* KNbF<sub>6</sub> (potassium hexafluoroniobate) (Fm-3m), (320) face: r2SCAN surface energy 0.1 J/m2
* (11-2) Al<sub>4</sub>SiW<sub>2</sub> surface (C2/m): r2SCAN surface energy 2.1 J/m2